Computed values

formula, case, functional, remark, effective U for charge state +1 [eV]
O-vacancy defect near the Hf₀.₅Zr₀.₅O₂(100) (orthorhombic)/SiO₂ (amorphous) interface, "2-coordinated site (all Si) in amorphous SiO₂, 3.3 Å away from interface 2", HSE06, one site in one model; this method missed its lab check, -1.39